Computed values

We ran optB88-vdW on CsRb2Ir3Te6 (space group Cm) (remark: doubtful: it includes the strain energy of another functional's geometry) and found that its heat of formation is -0.5 eV atom⁻¹.